Simulation summary

r2SCAN meta-GGA predicts that the Ti<sub>4</sub>InN<sub>2</sub>(011) surface [No. 63] has a surface energy of 1.82 J/m².
r2SCAN+rVV10 predicts that the ordered Mg<sub>0.75</sub>Zn<sub>0.25</sub>Se(210) surface [No. 31] has a surface energy of 0.56 J/m².
r2SCAN+rVV10 gives the (001) surface of Ba2CdSe3 [Pnma] a surface energy of 0.53 J/m².
r2SCAN+rVV10 predicts that the Ag<sub>2</sub>ZnSnS<sub>4</sub>(101) surface [No. 82] has a surface energy of 0.54 J/m².
r2SCAN meta-GGA gives the Y<sub>3</sub>In<sub>2</sub>Ga<sub>3</sub>O<sub>12</sub>(100) surface [No. 230] a surface energy of 1.55 J/m².
r2SCAN+rVV10 gives the BiOS(001) surface [No. 139] (remark: may be polar) a surface energy of 0.69 J/m².
DFT (PBEsol) gives the (331) surface of ZrRuSb [F-43m] a surface energy of 1.58 J/m².
r2SCAN meta-GGA predicts that the (110) surface of La3Rh2B2N3 [I4/mmm] has a surface energy of 1.18 J/m².
r2SCAN meta-GGA gives the Y<sub>3</sub>NiPt(101) surface [No. 11] (no spin) a surface energy of 1.07 J/m².
r2SCAN meta-GGA gives the BaMg<sub>9</sub>Ag<sub>2</sub>(301) surface [No. 141] a surface energy of 0.83 J/m².
r2SCAN meta-GGA gives the Cu<sub>2</sub>SiTe<sub>3</sub>(101) surface [No. 9] (remark: may be polar) a surface energy of 0.39 J/m².
r2SCAN meta-GGA gives the LaPt<sub>2</sub>Zn<sub>4</sub>(100) surface [No. 136] a surface energy of 1.17 J/m².
r2SCAN+rVV10 gives the Sc<sub>2</sub>AgAl(102) surface [No. 123] a surface energy of 1.44 J/m².
r2SCAN meta-GGA predicts that the ErAlO<sub>3</sub>(121) surface [No. 62] has a surface energy of 1.75 J/m².
r2SCAN meta-GGA predicts that the ordered ZnTe<sub>0.125</sub>Se<sub>0.875</sub>(331) surface [No. 216] has a surface energy of 0.53 J/m².
r2SCAN meta-GGA gives the Y<sub>3</sub>Sc<sub>2</sub>Ge<sub>3</sub>(10-12) surface [No. 193] a surface energy of 1.28 J/m².
r2SCAN+rVV10 predicts that the Pb<sub>23</sub>ZnO<sub>24</sub>(102) surface [No. 38] has a surface energy of 0.39 J/m².
DFT (PBEsol) gives the Ti<sub>2</sub>SiC MAX phase(10-12) surface a surface energy of 2.57 J/m².
r2SCAN meta-GGA predicts that the (001) surface of SrSiO3 [P-1] has a surface energy of 0.46 J/m².
r2SCAN meta-GGA predicts that the La<sub>3</sub>AgGeS<sub>7</sub>(10-11) surface [No. 173] has a surface energy of 0.71 J/m².
r2SCAN+rVV10 gives the NaSbBr<sub>4</sub>(021) surface [No. 15] a surface energy of 0.17 J/m².
r2SCAN meta-GGA predicts that the Li<sub>3</sub>Ce<sub>4</sub>O<sub>4</sub>S<sub>4</sub>(116) surface [No. 121] (remark: may be polar) has a surface energy of 0.81 J/m².
r2SCAN+rVV10 predicts that the (1-11) surface of Ga2TeS5 [P1] (remark: may be polar) has a surface energy of 0.41 J/m².
r2SCAN meta-GGA gives the (221) surface of Ta2CrB2 [P4/mbm] (no spin) a surface energy of 3.93 J/m².